Computed values

Pd2Si2Y (space group #139) by PET-OMAD-S (machine-learned potential) (remark: without LO-TO splitting) → highest Γ-point phonon frequency 442 cm⁻¹
WRu2Al (space group Fm-3m) by PBEsol (remark: without LO-TO splitting) → highest Γ-point phonon frequency 314 cm⁻¹
L21 AlNbRu2 by PBEsol (remark: without LO-TO splitting) → highest Γ-point phonon frequency 308 cm⁻¹
Cu2La (space group #191), at 2.5 GPa by r2SCAN (remark: without LO-TO splitting) → highest Γ-point phonon frequency 191 cm⁻¹
SrMg2As2 (space group P-3m1) by PBEsol (remark: without LO-TO splitting) → highest Γ-point phonon frequency 266 cm⁻¹
antiperovskite CInSc3 (space group #221) by PET-OMAD-S (machine-learned potential) (remark: without LO-TO splitting) → highest Γ-point phonon frequency 433 cm⁻¹
HfMo2 (space group Fd-3m) by PET-OMAD-S (machine-learned potential) (remark: without LO-TO splitting) → highest Γ-point phonon frequency 330 cm⁻¹
N3Ta2V (space group #187) by r2SCAN (remark: without LO-TO splitting) → highest Γ-point phonon frequency 650 cm⁻¹
AsCTi2 (space group #166) by r2SCAN (remark: without LO-TO splitting) → highest Γ-point phonon frequency 560 cm⁻¹
S2TlY (space group #166), constrained to the KYS2 lattice by LDA (remark: without LO-TO splitting) → highest Γ-point phonon frequency 271 cm⁻¹
Hf2Pd (space group I4/mmm), +0.5% biaxial strain in the (001) plane by SevenNet-0 (machine-learned potential) (remark: without LO-TO splitting) → highest Γ-point phonon frequency 152 cm⁻¹
AgAlCu2 (space group #164) by PET-MAD-S 1.6 (machine-learned potential) (remark: without LO-TO splitting) → highest Γ-point phonon frequency 328 cm⁻¹